Computed values

## CH₃C(CH₂)NC(CH₃)NC(CH₂)CH₂* + O* → CH₃C(CH)NC(CH₃)NC(CH₂)CH₂* + OH* step on the (111) surface of Cu
harmonic transition-state theory on rev-vdW-DF2 results
remark: this method missed its lab check on barriers
log10 of the forward rate constant in s⁻¹ (200 °C, per site at unit coverages): 6.2
log10 of the forward rate constant in s⁻¹ (300 °C, per site at unit coverages): 7.4
log10 of the forward rate constant in s⁻¹ (400 °C, per site at unit coverages): 8.2
log10 of the backward rate constant in s⁻¹ (300 °C, per site at unit coverages): 5.9

## a-InGaZnO₄ (low density, 5.24 g/cc), O atom (bonded to 1 In and 2 Ga at 1.85 to 2.14 Å), pristine, quenched model 7
r2SCAN with semicore states results
remark: such values missed their lab check; a learned potential made the glass
quadrupole coupling C_Q of ¹⁷O: 5.72 MHz

## elementary step BF(ads) + H(ads) → HF(ads) + B(ads) on Rh(111)
rev-vdW-DF2 results
remark: this method missed its lab check
activation barrier from the separately adsorbed reactants: 2.42 eV

## SiO₂/Si(110) stack (structure 2), model's 8 Si atoms bonded to three Si and one O in the Si in a stack
PBEsol on HSE06 geometries results
remark: atoms' shifts narrowly missed their lab check; one small model of the interface; the frozen core made Si's shifts 12% too large in test molecules
mean initial-state Si 2p binding-energy shift (relative to the mean line inside the Si): 0.47 eV
lowest initial-state Si 2p binding-energy shift (relative to the mean line inside the Si): 0.20 eV
highest initial-state Si 2p binding-energy shift (relative to the mean line inside the Si): 0.77 eV

## gas-phase reaction cyclo[C(CH2CH3)(SiI3)CHCHCHCH] → cyclo[C(CHCH3)CHCHCHCH] + SiHI3
rev-vdW-DF2//PBE0-D3(BJ) results
remark: not checked against measurements
reaction enthalpy at 298 K: 105.8 kJ/mol

## GeHCl₃···AlH₂Cl product complex formed by gas-phase ligand exchange between GeCl₄ and AlH₃, calculated as a singlet
PW6B95-D3(BJ)//ωB97X-D3(BJ) results
remark: not checked against measurements
enthalpy at 298 K relative to the separated reactants: -141.4 kJ/mol

## reaction MoH⁺(g) → Mo(g) + H⁺(g)
ωB97M-V//ωB97X-D3(BJ) results
remark: not checked against measurements
dissociation energy at 0 K: 8.33 eV

## CHOH on Si-terminated RhSi(011) in the MnP structure, indexed with b < a < c
rev-vdW-DF2 results
net Bader charge on the adsorbate: -0.61 e
work function change on adsorption (one adsorbate per 1.58 nm²): 0.03 eV
highest harmonic wavenumber of the adsorbate: 3356 cm-1

## a-In-Zn-O (cation ratio In:Zn = 1:2), Zn atom (bonded to 4 O and 1 H; to 5 O without the defect; 2.06 Å from the defect) at an O vacancy holding one H (charge +1; as H on metal; the missing O was bonded to 2 In and 2 Zn; nearest metals Zn at 2.0 Å, Zn at 2.1 Å, In at 2.1 Å, In at 2.4 Å and Zn at 3.4 Å)
r2SCAN results
remark: such values missed their lab check; a learned potential made the glass
quadrupole coupling C_Q of ⁶⁷Zn: 24.4 MHz
field-gradient asymmetry η: 0.28

## monoclinic HfO₂, Si incorporated on the Hf sublattice, charge +1, spin 1/2, about C1 symmetry, nucleus: Hf with 7 O at 2.03 to 2.27 Å, 2.15 Å from the atom with the most spin
HSE06 results
net spin on the atom (in its Voronoi cell): -0.003 electrons
net d spin on the atom (in its PAW sphere): -0.004 electrons

## bond-switch-generated a-SiO₂ of normal density, reaction Si-O + H2O → Si-OH + H-O of one molecule with one Si-O bond, one site chosen for a low-lying TS, d(Si–O) = 1.62 Å, ∠Si–O–Si = 122°, 4 O on the attacked Si, 2 Si on the leaving O
r2SCAN+rVV10 results
remark: barely checked against measurements; the glass is a bond-switching model; probably about 0.2 eV too low, to judge by coupled cluster on molecules; the attacked bond doesn't fully break
transition-state energy (relative to the free gas and the empty glass): 0.28 eV
activation barrier (from the molecule's lowest state beside the bond): 0.89 eV

## gaseous [BMe2(SH)]2
PBE0-D3(BJ) results
dipole moment: 1.45 D
HOMO energy: -7.71 eV
calculated HOMO-LUMO gap: 7.23 eV
zero-point energy: 468.5 kJ/mol
standard entropy at 298 K: 430 J/(mol K)
harmonic wavenumber of the strongest infrared band: 1013 cm-1

## a free-standing (110) film of 8 cation layers cut from tetragonal (P42/nmc) ZrO2, indexed on a 3.6 × 3.6 × 5.2 Å cell, in-plane lattice relaxed, with areas as cut, bare
one-shot HSE06 on r2SCAN+rVV10 orbitals and geometries results
remark: not checked against measurements; the k-mesh can miss a band edge
electron affinity (from the bulk band edge, mean of both faces): 3.10 eV

## otherwise clean Ge(001)-(2×1) surface, reaction H* + H* → H2(g) (recombinative desorption) at the two atoms of one dimer (Ge-H and Si-H), slab model with a 2.56 nm² lateral cell
rev-vdW-DF2//r2SCAN+rVV10 results
remark: r2SCAN+rVV10 missed its lab check on barriers; a higher saddle may lie on the way; other bonds change too; the surface rearranged as it relaxed
activation barrier: 1.76 eV
reverse barrier (from the adsorbed products): 0.63 eV

## CH₃C(C)CHC(C)CH₃* + O* → CH₃C(C)CHC(C)CH₂* + OH* step on the (0001) surface of Ru
RPBE//rev-vdW-DF2 results
remark: the barrier may be too low, as DFT didn't follow the whole path
activation barrier from the separately adsorbed reactants: 1.52 eV

## gas-phase dissociation GaH(OiPr)⁻ → Ga(OiPr) + H⁻
ωB97M-V//ωB97X-D3(BJ) results
remark: not checked against measurements
dissociation energy at 0 K: 1.83 eV

## aqueous Si-Ge oxidation by CH3CO3H (SiGe cluster model: SiH₂(OH)-GeH₃), +3 explicit H2O, 1 M etchant, 1-step oxidation, alternative to the lowest route found
r2SCAN-D4/SMD//B3LYP-D4 results
remark: this method missed its lab check; ωB97M-V's barriers for Ge and SiGe are far above those from measured etch rates
Gibbs energy barrier at 25 °C (largest rise from the reactants or any minimum reached first): 55.4 kJ/mol

## gaseous PH2(CF3), name: (trifluoromethyl)phosphine
ωB97M-V//ωB97X-D3(BJ) results
vertical ionization energy: 11.08 eV

## β-Si₃N₄, Si-on-N antisite defect neighboring a N vacancy, charge +1, spin 1/2, on the N site with 3 Si at a mean 1.73 Å and the N site with 3 Si at a mean 1.74 Å, about C1 symmetry, nucleus: Si with 4 N at 1.72 to 1.74 Å, 5.93 Å from the atom with the most spin
r2SCAN on HSE06 geometries results
net spin on the atom (in its Voronoi cell): 0.010 electrons

## 4H-SiC, O incorporated on the C sublattice neighboring an O interstitial defect, 4H polytype, charge +1, spin 1/2, on the hexagonal site of C, about Cs symmetry, nucleus: Si with 4 C at 1.87 to 1.89 Å, 2.98 Å from the atom with the most spin
PBEsol on HSE06 geometries results
remark: this charge is never the stable one
net spin on the atom (in its Voronoi cell): 0.030 electrons

## surface-fluorinated β-Ga₂O₃(010), 11.6 F nm⁻², ligand transfer F* + AlCl(CH3)2 → CH3* + AlFCl(CH3), which hands CH3 to a top Ga atom (originally bonded to 3 F and 2 O; already with 1 CH3 in place of as many F), periodic surface cell, 1.37 nm² in area
r2SCAN+rVV10 results
remark: the surface is metastable, as it has a lower form
Bader charge of the reacting Ga atom at the transition state: 1.60 e
Bader charge of the reacting F atom at the transition state: -0.85 e
Bader charge of the reacting Al atom at the transition state: 2.45 e
Bader charge of the reacting C atom at the transition state: -0.50 e

## amorphous Al₂O₃ with 7.2×10¹⁴ OH/cm², reaction O-H* + MoO2Cl2 → O-MoO2Cl* + HCl at a full inhibitor layer of hexamethyldisilazane (bound by SiMe3(NHSiMe3) + H* → SiC3H9* + SiC3H11N; 2.7 per nm²), 1.11 nm² slab cell, gas phase at 10 Pa
transition-state theory on rev-vdW-DF2//r2SCAN+rVV10 results
remark: not checked against measurements; from a constrained structure, not a true saddle; one patch of a glass that a learned potential made; the products lie above the transition state; the slab has a lower form; with estimated vibrations
Arrhenius activation energy of the reaction from the adsorbed state (400 °C): 0.50 eV
log10 of the rate constant of the reaction from the adsorbed state in s⁻¹ (400 °C): 9.5
log10 of the reaction probability per collision (400 °C): -6.1

## Th at the fcc Ir Σ7 (321)[1̄11] symmetric tilt GB, 1 solute atom per 0.83 nm²
RPBE results
remark: only its sign in r2SCAN was checked against measurements
Rice-Wang change in the work of separation per solute atom (negative if embrittling) (solute at its most stable site on either fracture surface): -2.66 eV

## tetragonal CaRu₂Ge₂ (I4/mmm, no. 139), r²SCAN geometry
LAK results
product ρλ of resistivity and mean free path (constant mean free path, along a): 19.7 ×10⁻¹⁶ Ω m²
product ρλ of resistivity and mean free path (constant mean free path, along c): 41.1 ×10⁻¹⁶ Ω m²
product ρλ of resistivity and mean free path (constant mean free path, from the conductivity's mean over directions): 23.9 ×10⁻¹⁶ Ω m²